DFT results

| Crystal | Symmetry | Theory | Remark | Alloy formation enthalpy from the I4/mmm parent compounds Mg2ScCd and Al2ScCd [meV/atom] |
|---|---|---|---|---|
| MgAlScCd | #139 | r²SCAN-L | doubtful: the cell and its end members may not have kept one structure | 29.05 |